monoclinic ZrO2 (space group P21/c), Ti on Zr's site next to interstitial O, charge +1, spin 1/2, about C1 symmetry, nucleus: Zr with 8 O at 2.10 to 2.37 Å, 2.2 Å from the atom with the most spin by DD-PBE0 on HSE06 geometries (remark: the isotropic part is numerically unsure by about 3 MHz; the isotropic part lacks core polarization) -> ⁹¹Zr Fermi contact term A_iso 8.41 MHz
clean Pd(111) surface, Hf atom (bonded to 4 N, and to 2 Pd of the surface) of intact adsorbed Hf(NMe2)4, surface coverage 0.95 nm⁻² by r²SCAN ΔSCF on r²SCAN+rVV10 geometries (remark: not checked against measurements; less sure for a transition metal in a compound) -> ΔBE Hf 4f7/2 + φ (ref. Hf bonded to 4 N in gaseous Hf(NMe2)4, φ of the adsorbate-free surface) 0.25 eV, initial-state part of the Hf 4f7/2 shift (relative to Hf bonded to 4 N in gaseous Hf(NMe2)4, after adding the adsorbate-free surface's work function) 2.31 eV, final-state (screening) part of the Hf 4f7/2 shift (relative to Hf bonded to 4 N in gaseous Hf(NMe2)4, after adding the adsorbate-free surface's work function) -2.06 eV
Si (silicon), selenium–oxygen defect pair (Se_Si–O_i), charge +1, spin 1/2, about Cs symmetry, nucleus: Se with 4 Si at 2.43 to 2.59 Å, part of the defect, 2.59 Å from the atom with the most spin by r²SCAN on HSE06 geometries (remark: probably depends on the cell's size; the isotropic part lacks core polarization; in a test radical the isotropic part was over 25% off the all-electron value) -> isotropic ⁷⁷Se hyperfine coupling constant 1440 MHz, uniaxial hyperfine parameter (A∥ − A_iso)/2 of selenium-77 -10.1 MHz
ordered Mg0.25Zn0.75Se (space group P-43m), fluorine interstitial (F_i), atomically ordered alloy by DD-RSH-CAM -> nearest-neighbor F-Mg distance (charge state +1) 1.90 Å, nearest-neighbor F-Mg distance (charge state -1) 1.94 Å
aqueous-phase Ge–Si bond scission by HF + H3O⁺ in the SiGe model cluster GeH2(SiH3)-SiH3, 3 more H2O in the explicit shell, preassociated etchant at 1 mol/L, dissociative (bond breaks first) by LC-ωPBE-D3(BJ)/SMD//B3LYP-D4 (remark: this method missed its lab check; ωB97M-V's barriers for Ge and SiGe are far above those from measured etch rates) -> maximum Gibbs energy rise from the reactants or any minimum to a later transition state at 25 °C 190.8 kJ mol⁻¹, log10 k (Eyring, per bond, k in s⁻¹, 25 °C, 1 M preassociated etchant) -20.6
the reaction MoCp(CO)2(NO)* → Mo(CO)2(NO)* + (Cp)* on Mo(321) precovered with 10.8 O per nm², 1.67 nm² cell by optB88-vdW//rev-vdW-DF2 (remark: the same calculation in rev-vdW-DF2 missed its lab check on clean surfaces' barriers; the surface itself rearranges; the layer rearranges into a higher form than its reference, and a lower one may exist; only an estimate, as no saddle converged) -> forward activation barrier from the adsorbed reactant 2.55 eV, saddle-point energy with respect to the gaseous reactant -0.45 eV
amorphous In-Ga oxide (In:Ga = 1:5), O atom (neighbours Ga at 1.86 Å (which has 4 O), Ga at 1.87 Å (4 O), Ga at 1.89 Å (4 O)), defect-free, quenched sample 5 by DFT (r2SCAN) (remark: not checked against measurements; a learned potential made the glass) -> ΔE_B(O 1s, initial state) with respect to the pristine-film O average 0.49 eV
heavily doped GaAs (F-43m) with 3.12% substitution of Ga by Mn ([Mn] = 6.9×10²⁰ cm⁻³), periodically repeated neutral impurity with -43m point symmetry, at the pure host's r2SCAN lattice constants, SOC not included by DFT (r2SCAN) (remark: the same calculation in HSE06 missed its lab check) -> Moss–Burstein shift from rigid-band doping of the pure host to the same hole concentration 0.417 eV, optical effective mass of the undoped host at the same hole concentration in the rigid-band approximation 0.409 m₀, bare plasma energy for the same number of holes in the rigid bands of the undoped host 1.52 eV
the aqueous equilibrium [Fe(H2O)6]³⁺ + C7H5O2⁻ ⇌ [Fe(C7H5O2)(H2O)5]²⁺ + H2O, ligand, in any protonation state: benzoate by PBE0-D3(BJ)/SMD//B3LYP-D4 with no outer waters (remark: the same calculation in ωB97M-V/SMD missed its lab check; the method's mean absolute error on like measurements is 10.0 log units) -> log10 of the stability constant at 25 °C 15.6
beta-gallium(III) oxide, lithium–nitrogen defect pair (LiGa–NO), charge +3, at a 4-fold site of Ga and a 3-fold site of O, C1 symmetry, local vibrational mode: the 3rd highest of 3 by DFT (r2SCAN) (remark: its lab check passed, but had no case like this; may lie within the host's longitudinal optical band) -> mode frequency (harmonic) 829 cm-1, vibrational frequency in the harmonic approximation with lithium-6 rather than lithium-7 in the defect centre 848 cm-1
m-HfO2(001) on a-SiO2, O vacancy (charge +2; 2.0 Å into the amorphous SiO2 from the interface; nearest its centre are O at 1.9 Å, O at 2.5 Å and Si at 2.6 Å) in a stack by PBEsol on HSE06 geometries (remark: atoms' shifts narrowly missed their lab check; one small model of the interface; atoms move off their sites) -> defect-induced Si 2p BE shift in the initial-state approximation (one atom, 3.1 Å from the defect center) 1.80 eV, defect-induced O 1s XPS binding energy shift in the initial-state approximation for the one atom of the lower-valued of 2 types located 3.2 Å from the center of the defect 0.52 eV, defect-induced O 1s core-level binding energy shift (initial-state approximation, single atom at 3.2 Å from the defect centre, higher-valued of 2 groups there) 1.23 eV, defect-induced Hf 4f BE shift in the initial-state approximation (one atom, 3.4 Å from the defect center) 0.91 eV, defect-induced O 1s BE shift in the initial-state approximation (one atom, 3.4 Å from the defect center) 0.54 eV, defect-induced Si 2p BE shift in the initial-state approximation (one atom, 3.4 Å from the defect center) 0.48 eV
amorphous SiO2 between TiN(001) electrodes with 1.7 more O per nm², N atom (bonded to 5 Ti at 2.04 to 2.22 Å; 3.7 Å from the defect's centre; in the electrode's outer plane) at La on Si's site (2.9 Å into the amorphous SiO2 from the electrode's outer plane) in a stack by LAK ΔSCF on r²SCAN geometries (remark: atoms' shifts narrowly missed their lab check; one small model of the interface; atoms move off their sites) -> E_B(N 1s, with defect) − E_B(N 1s, same atom without defect) -0.76 eV
gas-phase dissociative electron attachment e⁻ + WO2H(OiPr) → WO2(OiPr) + H⁻ by CCSD(T)//ωB97X-D3(BJ) (remark: not checked against measurements; some of this molecule's thresholds have a large triples correction) -> minimum energy thermochemically required for the reaction at 0 K 2.74 eV
layered hexagonal phase of AlN containing indium at 8.33% and lanthanum at 8.33% of the cation sites, constrained to stay flat, fully relaxed, single Al40In4La4N48 SQS by DFT (r2SCAN) (remark: not checked against measurements) -> unit-cell parameter a 3.396 Å, lattice constant c 4.450 Å
amorphous In-Ga-O with In:Ga = 2:1, Ga atom (bonded to 4 O; to 5 O without the defect; 2.59 Å from the defect) at an O vacancy (charge +2; the missing O was bonded to 1 In and 2 Ga; nearest metals Ga at 2.6 Å, In at 2.7 Å, In at 2.9 Å, Ga at 2.9 Å and Ga at 3.5 Å) by LAK on r²SCAN geometries (remark: such values missed their lab check; a learned potential made the glass; includes a lasting rearrangement of the glass) -> NQCC C_Q for Ga-71 14.9 MHz
clean AlN(10-10), O atom (bonded to C; one of 2 alike) of intact adsorbed Mo(CO)6, surface coverage 1.08 nm⁻² by r²SCAN ΔSCF on r²SCAN+rVV10 geometries (remark: its lab check passed, but had no case like this; a bond of the surface opens) -> O 1s BE (vs. E_vac of the adsorbate-free surface, one-point calibration to experiment) 537.16 eV
clean rutile GeO2 (110) surface, ordered monolayer of the sulfonic acid C18H38O3S (R-SO3H → RSO3* + H*, R = octadecyl, H* on a surface anion) by optB88-vdW on rev-vdW-DF2 geometries (remark: this kind of calculation missed its lab check; sensitive to the slab's thickness; at one density or more, not every molecule is bonded to the surface; at one density or more, protons moved, so the layer isn't quite the equation's product) -> surface coverage that minimizes the energy per molecule (out of 2.8, 3.74 and 4.2) 2.80 molecules/nm²
hydroxylated (-111)-oriented monoclinic HfO2 surface with 2.3 × 10¹⁴ terminal and 2.3 × 10¹⁴ bridging OH per cm², band of the C-H stretch of CH3 bonded to C (the higher in wavenumber of 2 such; one mode per cell) at the reacting site after the step O-H* + AlEt3 → O-AlEt2* + C2H6, slab model with a cell area of 1.3 nm² by rev-vdW-DF2 (remark: such values missed their lab check in r2SCAN+rVV10; the product may have lower forms) -> harmonic normal-mode frequency 2946 cm-1
3C-silicon carbide (space group F-43m), platinum interstitial (Pt_i), in the most stable geometry along its diffusion pathway by DFT (r2SCAN) (remark: a rival form or path lies close; not checked against measurements) -> P_min (q = +2, E_F at VBM), lowest principal value of the elastic dipole tensor P_ij (P > 0 for expansion) 26.9 eV, intermediate principal component of the defect elastic dipole in charge state +2, Fermi energy at the valence-band maximum, positive for a defect that expands the host 27.9 eV, maximum principal elastic dipole, charge +2, E_F − E_VBM = 0 (positive for expansion) 47.1 eV
Cp2Mg/Ti(0001), bare surface, molecular adsorption, coverage 0.84 nm⁻² by rev-vdW-DF2 (remark: the program warned about an electronic state; at best metastable, as a reacted form is lower in r2SCAN+rVV10) -> shortest C-Ti bond length between adsorbate and surface 2.08 Å
InAlP2 (space group P-4m2), Sc on In's site, in the growth that favours it most, with chemical potentials relative to the elements of -3.39 eV for Sc and -0.76 eV for In by r²SCAN with HSE06 band edges (remark: not checked against measurements) -> formation energy in the 0 charge state with the Fermi level at the valence band maximum 1.38 eV, formation energy for E_F in the middle of the band gap 1.38 eV
NbAl3 (niobium trialuminide) (space group I4/mmm), vacancy-assisted ruthenium migration, Ru_Al + V_Al start, lowest-energy pair with Ru on the Nb site, rich limits from the elemental phases or spontaneous vacancy formation, competing phases ignored by RPBE on r²SCAN geometries (remark: the same calculation in r2SCAN missed its lab check; diffusion in real samples may be far faster) -> activation energy of diffusion with equilibrium vacancies, Nb-rich 2.64 eV, activation energy of diffusion with equilibrium vacancies, Al-rich 3.19 eV
BN (boron nitride) (space group F-43m), magnesium–magnesium defect pair (MgB–MgB), charge -1, spin 1/2, about C2v symmetry, nucleus: Mg with 4 N at 1.82 to 1.86 Å, part of the defect, 1.86 Å from the atom with the most spin, mean of 2 alike by hybrid DFT (HSE06) -> ²⁵Mg quadrupolar coupling constant C_Q 17.1 MHz, EFG asymmetry (V_xx − V_yy)/V_zz 0.08, net spin within the atom's Voronoi cell 0.016 electrons, integrated s spin density inside the atomic PAW sphere -0.002 electrons, site-projected net spin of p character (PAW sphere) 0.007 electrons, d-projected spin magnetization within the atom's PAW sphere 0.009 electrons
alpha-quartz silica, zirconium–fluorine defect pair (Zr_Si–F_i), charge 0, spin 1/2, about C1 symmetry, nucleus: Zr with 4 O at 1.91 to 2.16 Å and 1 F at 2.07 Å, part of the defect, 2.16 Å from the atom with the most spin by DD-PBE0 on HSE06 geometries (remark: the isotropic part is numerically unsure by about 3 MHz; the isotropic part lacks core polarization) -> ⁹¹Zr Fermi contact term A_iso 16.2 MHz
antiferrodistortive STO, gold-on-titanium substitution (AuTi), charge -2, spin 1/2, about C1 symmetry, nucleus: Ti with 6 O at 1.81 to 2.03 Å, 3.92 Å from the atom with the most spin by DD-PBE0 on HSE06 geometries (remark: hardly checked against measurements for such a metal; this charge is never the stable one; some of the distortion may be the host's own) -> ⁴⁷Ti isotropic hyperfine coupling constant -7.81 MHz, dipolar hyperfine constant T for ⁴⁷Ti (A∥ = a_iso + 2T) -1.21 MHz
clean Ag(111) surface, Mo atom (in ClMoO2; bonded to 2 O and Cl, and to Ag of the surface) of the adsorbed product of the step MoO2Cl2 → MoO2Cl* + Cl*, surface coverage 0.87 nm⁻² by r²SCAN ΔSCF on r²SCAN+rVV10 geometries (remark: not checked against measurements; the product may have lower forms; less sure for a transition metal in a compound) -> work-function-corrected Mo 3d5/2 BE shift (adsorbate-free surface Φ added) relative to Mo coordinated by 2 O and 2 Cl in gas-phase MoO2Cl2 -5.51 eV, Mo 3d5/2 core-level shift excluding final-state screening (vs. Mo coordinated to 2 O and 2 Cl in MoO2Cl2 gas, adsorbate-free substrate work function added) -1.58 eV, final-state (screening) part of the Mo 3d5/2 shift (relative to Mo bonded to 2 O and 2 Cl in gaseous MoO2Cl2, after adding the adsorbate-free surface's work function) -3.93 eV
Ge(001)-(2×1) with all other surface sites capped by H, reaction SiHCl3(g) → SiCl3* + H* (dissociative adsorption; SiCl3 goes to the Sn atom and H to the Ge atom) at the two atoms of one dimer (bare Ge and bare Sn), 2.56 nm² simulation cell by RPBE//r²SCAN+rVV10 (remark: not checked against measurements) -> E_ads of the unreacted molecule (negative = bound) 0.26 eV, reaction energy from separated reactants to product -0.53 eV
Ti2CN (space group I41/amd), oxygen interstitial (O_i), O on the N site with the host atom pushed off it, p(H2O) = p(H2) = 1 bar, assuming no compound formation by PBEsol on rescaled r²SCAN geometries (remark: not checked against measurements; the lowest interstitial has a host atom off its site, which may take a high barrier to reach; in the undisturbed crystal it would dissolve less, bind to vacancies much more strongly and perhaps move faster) -> log10 of the equilibrium concentration of dissolved O in atoms per host atom at 100 °C -39.8, log10 of the equilibrium concentration of dissolved O in atoms per host atom at 400 °C -22.8, log10 of the equilibrium concentration of dissolved O in atoms per host atom at 800 °C -14.8
amorphous Ga-Zn-O with Ga:Zn = 1:2, O atom (bonded to 4 Zn; to 1 Ga and 3 Zn without the defect; 2.68 Å from the defect) at an O vacancy (charge +2; the missing O was bonded to 1 Ga and 2 Zn; nearest metals Zn at 1.7 Å, Ga at 2.6 Å, Zn at 3.1 Å, Zn at 3.2 Å and Ga at 3.3 Å) by DFT (r2SCAN) (remark: such values missed their lab check; a learned potential made the glass) -> ¹⁷O quadrupole coupling constant (C_Q) 4.80 MHz, electric-field-gradient (EFG) asymmetry η 0.81
ZnO(0001) (wurtzite, hydroxylated, 5.6 bridging OH/nm²), Cl atom (in ClF2; bonded to 2 F, and to O of the surface) of reacted ClF3 (split into ClF2 (on O and Zn) and F (on Zn)), surface coverage 0.92 nm⁻² by PBEsol ΔSCF on r²SCAN+rVV10 geometries (remark: not checked against measurements; the slab has an unscreened polarization field; other products may be lower; less sure, as electrons probably drifted into a level that the hole pulls down) -> Cl 2p3/2 binding energy shift relative to Cl bonded to 3 F in gas-phase ClF3 -6.27 eV
amorphous 4:1:1 indium-gallium-zinc oxide, O atom (bonded to 1 In and 3 Zn; 3.80 Å from the defect) at interstitial H (charge -1; as a hydroxyl; nearest metals Zn at 2.5 Å, In at 2.5 Å, In at 2.7 Å, In at 2.8 Å and In at 3.0 Å) by DFT (r2SCAN) (remark: not checked against measurements; a learned potential made the glass; metals trap two of the electrons, and in HSE06 such forms are almost never as stable as charge +1; includes a lasting rearrangement of the glass; without the cell's charged background, about 0.2 eV higher per unit of positive charge; with the core hole its sign may differ) -> ΔE_B(O 1s, initial state) with respect to the pristine-film O average -0.04 eV, initial-state O 1s core-level binding energy shift relative to the same atom in the defect-free structure 0.20 eV
short-circuited W(110)/Hf0.5Zr0.5O2(001)/W(110) capacitor with a polar Pca2_1 film, 8 cation planes thick, ordered alloy, bcc W strained to fit the film, abrupt single-domain model, polarization counted from cubic fluorite, with Hf in place of all the outermost cations at its top interface, at the bottom electrode by RPBE on r²SCAN+rVV10 geometries (remark: the same calculation in r2SCAN+rVV10 missed its lab check; includes any change in the interface's bonding) -> Φ_n(P away from electrode) − Φ_n(P toward electrode) -0.50 eV